Simulation summary

the reaction cyclo[C(CH)CH(O)CHCCCH]* → CHCCHCCCHCHO* on Ru(10-11) by rev-vdW-DF2 (remark: not checked against measurements) => energy change of the surface reaction, each species adsorbed on its own -0.56 eV
the reaction Ta((CH3)3CN)(NH)* → Ta((CH3)3CN)N* + H* on N-terminated ε-TaN(10-11) by RPBE//rev-vdW-DF2 (remark: this method puts whole depositions too far uphill) => energy change of the surface reaction, each species adsorbed on its own -0.54 eV
amorphous MgSiO3, reaction Si-O + H2O → Si-OH + H-O of one molecule with one Si-O bond, at one 1.61 Å bond picked as typical, with the attacked Si bonded to 4 O, and the leaving O to 1 Si and 3 Mg at angles of 82°, 99° and 113° to the bond by PBE0-D3(BJ) on r²SCAN+rVV10 geometries (remark: the same calculation in r2SCAN+rVV10 missed its lab check on reaction energies; a learned potential made the glass; other bonds change too; the search is unsure in glasses with a metal; the attacked bond doesn't fully break) => energy change on reaction, starting from the free gas and the gas-free glass (negative when favoured) 0.95 eV
Cu native-oxide surrogate, Cu2O(100) with 5.6 bridging OH per square nanometer, reaction O-H* + MoO2Br2 → O-MoO2Br* + HBr, 1.43 nm² supercell by HSE06-D3(BJ)//r²SCAN+rVV10 (remark: not checked against measurements) => reaction energy before product desorption, relative to the separated reactants -1.20 eV, ΔE, separated reactants → separated products -0.66 eV, product desorption energy 0.53 eV
(2×1) Si(100) with one fluorine atom chemisorbed on each atom of the surface dimers, etch step (*Si)2(*SiF)CF + F2(g) → (*Si)(*SiF)CF2 + *SiF (F2 breaking the C-Si back bond; C in place of the reacting Si atom), 1.18 nm² surface cell by r²SCAN+rVV10 (remark: not checked against measurements) => reaction energy from separated reactants to product -5.57 eV
NH2/NH-terminated amorphous Si3N4 (4.3 NH2/nm², 4.3 NH/nm²), reaction [CH2O3S]H* + RuO4 → [CH2O3S]ORuO2(OH)* at a full inhibitor layer of methanesulfonic acid (bound by MeSO3H + NH2* → CH3SO3* + NH3; 3.4 per nm²), 1.16 nm² supercell by r²SCAN+rVV10 (remark: not checked against measurements; its edge-sharing tetrahedra may be unusually reactive; one patch of a glass that a learned potential made; the slab has a lower form) => reaction energy before product desorption, relative to the separated reactants -0.89 eV
bare Mo(110), reaction Hf(NMe2)4 → Hf(NMe2)3* + NMe2* (Hf(NMe2)4 = tetrakis(dimethylamido)hafnium) at a full inhibitor layer of acetic acid (bound by AcOH → C2H3O* + O* + ½ H2; 3.9 per nm²), 1.54 nm² cell by optB88-vdW//r²SCAN+rVV10 (remark: not checked against measurements) => reaction energy before product desorption, relative to the separated reactants -1.58 eV
OH-terminated amorphous SiO2 (4.1 OH nm⁻²), reaction CF3COOH → O2CCF3* + H* (opening one of the surface's Si-O bonds), 1.45 nm² supercell by rev-vdW-DF2//r²SCAN+rVV10 (remark: not checked against measurements; one patch of a glass that a learned potential made; the slab has a lower form) => reaction energy from the separated reactants to the adsorbed products, with the surface annealed -0.44 eV